Simulation summary

At the scalar-relativistic r2SCAN level, a free pair of neutral nitrogen and indium atoms (lowest electronic state found, relative to the separate atoms) (remark: not checked against measurements) shows a V(r = 0.45 Å) of 965.4 eV, a V(r = 0.5 Å) of 715.0 eV, a V(r = 0.6 Å) of 396.4 eV, a V(r = 0.7 Å) of 227.8 eV, a V(r = 0.8 Å) of 136.4 eV and a V(r = 0.9 Å) of 83.95 eV.
According to scalar-relativistic ωB97M-V, a free pair of neutral fluorine and mercury atoms (lowest electronic state found, relative to the separate atoms) (remark: not checked against measurements) has a V(r = 0.25 Å) of 6957.8 eV, a V(r = 0.3 Å) of 4474.1 eV, a V(r = 0.35 Å) of 3006.5 eV, a V(r = 0.4 Å) of 2102.5 eV, a V(r = 0.45 Å) of 1511.2 eV and a V(r = 0.5 Å) of 1103.9 eV.
According to scalar-relativistic MP2, an isolated pair of neutral K and W atoms (lowest electronic state found, relative to the separate atoms) (remark: not checked against measurements) has a V(r = 0.45 Å) of 2606.3 eV, a V(r = 0.5 Å) of 1867.7 eV, a V(r = 0.6 Å) of 1029.8 eV, a V(r = 0.7 Å) of 605.8 eV, a V(r = 0.8 Å) of 364.9 eV and a V(r = 0.9 Å) of 224.3 eV.
According to scalar-relativistic PBE0, a free pair of neutral magnesium and mercury atoms (lowest electronic state found, relative to the separate atoms) (remark: not checked against measurements) has a V(r = 2 Å) of 3.002 eV, a V(r = 2.2 Å) of 1.470 eV, a V(r = 2.4 Å) of 0.682 eV, a V(r = 2.6 Å) of 0.279 eV, a V(r = 2.8 Å) of 0.078 eV and a V(r = 3 Å) of -0.017 eV.